Computed values

Within r2SCAN meta-GGA, Sr2PbTiO6 in P21/c is found to have a density of states effective mass for electrons of 0.59 mₑ, an electron effective density of states (Nc) at room temperature of 1.1e+19 cm^-3, a splitting between the lowest and second-lowest conduction bands of 0.00 eV, an effective mass of a hole (m*h) of 3.0 mₑ, a hole density-of-states effective mass of 8.7 mₑ and a valence band effective density of states Nv at room temperature of 6.4e+20 cm^-3.

Within r2SCAN+U+rVV10, Mn3VBr8 in R-3m, no. 166 is found to have a density of states effective mass for electrons of 7.6 mₑ, an electron effective density of states (Nc) at room temperature of 5.3e+20 cm^-3, a spacing of the two lowest conduction bands in the spin channel of the CBM of 0.00 eV, an effective mass of a hole (m*h) of 8.5 mₑ, a hole density-of-states effective mass of 17 mₑ and a valence band effective density of states Nv at room temperature of 1.7e+21 cm^-3.

Within r2SCAN+rVV10, C22H32S4 in P-1, no. 2 is found to have a density of states effective mass for electrons of 4.1 mₑ, an electron effective density of states (Nc) at room temperature of 2.1e+20 cm^-3, a splitting between the lowest and second-lowest conduction bands of 0.64 eV, an effective mass of a hole (m*h) of 2.0 mₑ, a hole density-of-states effective mass of 4.3 mₑ and a valence band effective density of states Nv at room temperature of 2.2e+20 cm^-3.

Within r2SCAN meta-GGA, SrAgIrF6 in P-31c, no. 163 is found to have a density of states effective mass for electrons of 0.60 mₑ, an electron effective density of states (Nc) at room temperature of 1.2e+19 cm^-3, a splitting between the lowest and second-lowest conduction bands of 0.64 eV, an effective mass of a hole (m*h) of 11 mₑ, a hole density-of-states effective mass of 18 mₑ and a valence band effective density of states Nv at room temperature of 1.9e+21 cm^-3.

Within r2SCAN+U+rVV10, Cr(NH3)4(OH)Cl2·2H2O in P-1, no. 2 is found to have a density of states effective mass for electrons of 5.7 mₑ, an electron effective density of states (Nc) at room temperature of 3.4e+20 cm^-3, a spacing of the two lowest conduction bands in the spin channel of the CBM of 0.00 eV, an energy separation to the opposite-spin conduction band minimum of 0.41 eV, an effective mass of a hole (m*h) of 26 mₑ and a hole density-of-states effective mass of 11 mₑ.

LiTaAs2O6 in C2, no. 5 was studied in r2SCAN meta-GGA, where its density of states effective mass for electrons equals 8.0 mₑ, its electron effective density of states (Nc) at room temperature equals 5.6e+20 cm^-3, its splitting between the lowest and second-lowest conduction bands equals 0.00 eV, its effective mass of a hole (m*h) equals 4.0 mₑ, its hole density-of-states effective mass equals 6.2 mₑ and its valence band effective density of states Nv at room temperature equals 3.9e+20 cm^-3.

Sr8As5Cl in I-4 was studied in r2SCAN+rVV10, where its density of states effective mass for electrons equals 0.34 mₑ, its electron effective density of states (Nc) at room temperature equals 5e+18 cm^-3, its splitting between the lowest and second-lowest conduction bands equals 0.30 eV, its effective mass of a hole (m*h) equals 0.84 mₑ, its hole density-of-states effective mass equals 1.4 mₑ and its valence band effective density of states Nv at room temperature equals 4e+19 cm^-3.

Within r2SCAN+U, Fr2RbVF6 in R-3m, no. 166 is found to have a density of states effective mass for electrons of 20 mₑ, an electron effective density of states (Nc) at room temperature of 2.2e+21 cm^-3, a spacing of the two lowest conduction bands in the spin channel of the CBM of 1.84 eV, an energy separation to the opposite-spin conduction band minimum of 1.22 eV, a hole density-of-states effective mass of 30 mₑ and a valence band effective density of states Nv at room temperature of 4.2e+21 cm^-3.

Within r2SCAN+U, FePaTcO6 in P-31c, no. 163 is found to have a density of states effective mass for electrons of 2.4 mₑ, an electron effective density of states (Nc) at room temperature of 9.2e+19 cm^-3, a spacing of the two lowest conduction bands in the spin channel of the CBM of 0.03 eV, an energy separation to the opposite-spin conduction band minimum of 0.19 eV, an effective mass of a hole (m*h) of 4.7 mₑ and a hole density-of-states effective mass of 6.6 mₑ.

Within r2SCAN+rVV10, C10H24GaN3 in P-1, no. 2 is found to have a density of states effective mass for electrons of 1.8 mₑ, an electron effective density of states (Nc) at room temperature of 5.8e+19 cm^-3, a splitting between the lowest and second-lowest conduction bands of 0.22 eV, an effective mass of a hole (m*h) of 16 mₑ, a hole density-of-states effective mass of 10 mₑ and a valence band effective density of states Nv at room temperature of 8.1e+20 cm^-3.

Cs3AtO4 in Imm2 was studied in r2SCAN+rVV10, where its density of states effective mass for electrons equals 3.4 mₑ, its electron effective density of states (Nc) at room temperature equals 1.6e+20 cm^-3, its splitting between the lowest and second-lowest conduction bands equals 0.39 eV, its effective mass of a hole (m*h) equals 1.4 mₑ, its hole density-of-states effective mass equals 7.6 mₑ and its valence band effective density of states Nv at room temperature equals 5.3e+20 cm^-3.

Within r2SCAN meta-GGA, AcAlNpO6 in P312 is found to have a density of states effective mass for electrons of 13 mₑ, an electron effective density of states (Nc) at room temperature of 1.2e+21 cm^-3, a spacing of the two lowest conduction bands in the spin channel of the CBM of 0.03 eV, an energy separation to the opposite-spin conduction band minimum of 0.15 eV, an effective mass of a hole (m*h) of 22 mₑ and a hole density-of-states effective mass of 12 mₑ.